First-principles data

diffusion of the interstitial F along the Σ3 (111)[1-10] symmetric tilt grain boundary in CsCl-type RuAl / RPBE (remark: not checked against measurements) / segregation energy relative to the same defect in bulk RuAl (negative = favourable) -2.42 eV